Calculated properties

Within GW (G₀W₀@r²SCAN), AgZnInSe₃ (Cm) (in the unit cell of AgCdInSe₃) is found to have a computed direct gap Eg,dir of 0.690 eV.